Calculated properties

iridium (Ir) [Fm-3m], atomic O adsorbate on the (111)-oriented surface, step-bound O* with 2 Ir of the edge row in its first shell, 1 O* per 8.1 Å of close-packed B step (triangular microfacet), unreconstructed vicinal (332), 12.5 Å terraces | PBEsol (remark: converged only to about 0.04 eV) | work function minus that of the bare surface 0.20 eV
pristine RuAl (110) facet, surface Ru atom (bonded to 6 Al and 4 Ru, and to 2 C of the adsorbate; 0.1 Å above the adsorbate-free surface's top heavy atom; one of 2 alike) beside intact adsorbed Pt(MeCp)Me3, surface concentration Γ = 1.00 nm⁻² | PBEsol ΔSCF on r2SCAN+rVV10 geometries (remark: its lab check passed, but had no case like this; partly dissociated, with a bond stretched by over 18%; its calibration, in a metal, may not carry over; at best metastable, as a reacted form is lower) | Ru 3d5/2 core-level binding energy (CLBE, Fermi-level reference, aligned to one measured peak) 278.87 eV
titanium diboride (TiB2) [P6/mmm], F interstitial defect (F_i), P_F2 = 1 bar, solid solution only, compounds not considered | PBEsol on rescaled r2SCAN geometries (remark: not checked against measurements) | log10 of the fluorine solubility (atoms per host atom) at 100 °C -57.0 | log10 of the fluorine solubility (atoms per host atom) at 400 °C -33.7 | log10 of the fluorine solubility (atoms per host atom) at 800 °C -22.8
amorphous InGaZnO_x (In/Ga/Zn molar ratio 2/1/2), Zn atom (bonded to 4 O; 3.04 Å from the defect) at interstitial H (charge -1; as H on metal; nearest metals Zn at 1.6 Å, Ga at 2.9 Å, In at 3.0 Å, Zn at 3.0 Å and In at 3.5 Å) | LAK on r2SCAN geometries (remark: such values missed their lab check; a learned potential made the glass; usually not the lowest form at this charge) | ⁶⁷Zn quadrupolar coupling constant C_Q -21.5 MHz
amorphous Ga-Zn oxide (Ga:Zn = 5:1), O atom (neighbours Ga at 1.82 Å (which has 4 O), Ga at 1.95 Å (5 O), Ga at 1.96 Å (4 O); 3.38 Å from the defect) at an O vacancy holding one H (charge -1; as H on metal; the missing O was bonded to 2 Ga and 1 Zn; nearest metals Ga at 1.6 Å, Ga at 1.6 Å, Zn at 2.3 Å, Ga at 2.9 Å and Ga at 3.1 Å) | LAK ΔSCF on r2SCAN geometries (remark: not checked against measurements; a learned potential made the glass; metals trap two of the electrons; without the cell's charged background, about 0.2 eV higher per unit of positive charge) | ΔEB(O 1s) with respect to the pristine-film O average -0.10 eV
interstitial H near the interface of Al2O3 on cation-terminated In0.5Ga0.5As(001), 0.1 Å into the amorphous Al2O3 from interface 1, the upper cation-terminated (001) face of In0.5Ga0.5As against Al2O3, bonded to 1 O at charge +1, bonded to 1 O at charge -1 | HSE06 (remark: one site in one model; the H stays a proton, with its electrons on the stack's own atoms) | spin-only total magnetic moment of the supercell, charge state -1 0.00 μ_B | shortest bond length of the H atom, to O, charge state -1 0.990 Å | q_IAO(H), charge state -1 0.40 e
SiMe3(NHSiMe3) adsorbed on bare hexagonal La2O3(0001), not dissociated, surface concentration 0.83E14 cm-2 | r2SCAN+rVV10 | E_def(surface) 0.07 eV | E(adsorbate in adsorbed geometry) − E(relaxed free adsorbate) 0.26 eV | E_int between the deformed adsorbate and surface -1.19 eV | nonlocal vdW term of the adsorption energy -0.61 eV
zinc-blende SiGe, Ag incorporated on the Si sublattice (AgSi), an ordered alloy, charge +1, spin 1, about Cs symmetry, nucleus: Si with 4 Ge at 2.38 to 2.40 Å, 6.21 Å from the atom with the most spin, mean of 2 alike | DD-PBE0 on HSE06 geometries | Voronoi atomic spin population ρ 0.037 electrons
HfS2 in space group P-3m1 doped to 1.7×10²¹ cm⁻³ with Br on the S sublattice (5.56% of sites), ordered uncharged dopants in a bulk layered crystal, r2SCAN+rVV10-optimized lattice of the undoped material, spin-orbit effects ignored | LAK on r2SCAN+rVV10 geometries (remark: not checked against measurements) | no. of mobile electrons per dopant atom 1
free-standing Hf0.5Zr0.5O2 slab (parent phase: polar orthorhombic Pca21, orientation: (011), cation layers: 8), c-axis polarization, alternating hafnium and zirconium planes, uptake of 3 H2O per face, negative face gaining 1 H⁺ from the positive face, both per 37 Å² cell | r2SCAN+rVV10 (remark: not checked against measurements) | mean bond distance to the cations for 3-coordinate OH on the positively polarised face 2.26 Å | mean atoms-in-molecules (AIM) charge of OH shared by 3 cations on the positively poled face -0.69 e
(100) face of β-ZrF4, reaction Zr(acnac)* + 3 F* → Zr vacancy + ZrF3(acnac)(g) (acnac = 4-iminopent-2-en-2-olate) at a top Zr atom (originally bonded to 6 F), 1.54 nm² slab cell | rev-vdW-DF2//r2SCAN+rVV10 (remark: not checked against measurements) | E_des of the etch product 3.30 eV
reaction Ni(iPr-dad)* → Ni(CH3CH(CH2)NCHCHNCH(CH3)CH3)* + H* on Al-terminated NiAl(100), iPr-dad: 1,4-diisopropyl-1,4-diazabutadiene | harmonic transition-state theory on r2SCAN+rVV10//rev-vdW-DF2 (remark: the same calculation in rev-vdW-DF2 missed its lab check on barriers) | decadic logarithm of the forward rate coefficient in s⁻¹ at 200 °C 1.2 | decadic logarithm of the forward rate coefficient in s⁻¹ at 300 °C 3.2 | decadic logarithm of the forward rate coefficient in s⁻¹ at 400 °C 4.6 | log10 of the reverse rate coefficient in s⁻¹ per surface site at 300 °C, for unit coverages of the reacting species -4.7
WOF4 on Si-terminated tetragonal WSi2(112) with 14.5 preadsorbed F atoms per nm², slab cell with a surface area of 1.24 nm² | rev-vdW-DF2 (remark: the surface itself rearranges; the layer has a lower arrangement that the search missed; may include a further rebuilding of the surface) | maximum W–F bond distance in the adsorbate 1.89 Å | W-O bond length of the adsorbed species 1.69 Å
amorphous InGaZnO_x (In/Ga/Zn molar ratio 3/2/1), H atom (neighbours Zn at 1.64 Å (which has 3 O), In at 1.86 Å (5 O); nearest O at 2.56 and 2.61 Å) at interstitial H (charge -1; as H on metal; nearest metals Zn at 1.6 Å, In at 1.9 Å, In at 2.8 Å, Ga at 3.1 Å and In at 3.4 Å) | HSE06 on r2SCAN geometries (remark: such values missed their lab check, which had only other elements; a learned potential made the glass; usually not the lowest form at this charge; includes a lasting rearrangement of the glass) | ²H C_Q 0.088 MHz | EFG asymmetry parameter η 0.13
a-InZnO (In:Zn = 1:1), O atom (bonded to 1 In and 3 Zn; 2.93 Å from the defect) at an O vacancy holding one H (charge +1; as H on metal; the missing O was bonded to 1 In and 2 Zn; nearest metals Zn at 1.7 Å, Zn at 1.9 Å, In at 2.2 Å, Zn at 3.3 Å and Zn at 3.5 Å) | LAK on r2SCAN geometries (remark: such values missed their lab check; a learned potential made the glass) | ¹⁷O C_Q -1.92 MHz
the reaction SiH2I2* → SiHI2* + H* on Si-terminated NiSi2(111) precovered with 5.2 CH2CHCH2 per nm², 1.15 nm² cell | RPBE//rev-vdW-DF2 (remark: the surface itself rearranges; the layer has a lower arrangement that the search missed; the search may have missed a lower arrangement of the layer; the barrier may be too low, as DFT didn't follow the whole path; the reactant is unbound in this method, so this means little) | activation energy from the adsorbed reactant 1.61 eV